{"compound": "PdBrCl", "space_group": "P3m1", "system": "3 + 3 superlattice", "method": "vdW-DF-cx", "remark": "doubtful", "density of electronic states g(E) within roughly 0.4 eV on either side of the Fermi level [states/eV per atom]": 1.372}
{"compound": "BiGeS4Sb", "system": "2D sheet, double layer, interlayer rotation 180°, S at the Ge top site", "method": "rev-vdW-DF2", "remark": "doubtful", "work function [eV]": 6.27}
{"compound": "Te2W", "system": "2D sheet, 2L, parallel orientation, Te eclipsing Te", "method": "DFT (PBEsol)", "valence band maximum below the vacuum level [eV]": 4.75}
{"compound": "InSe", "system": "2D sheet, bilayer, 180° twist, Se above a hollow site", "method": "PBEsol+D3(BJ)", "electron affinity (EA) [eV]": 4.51}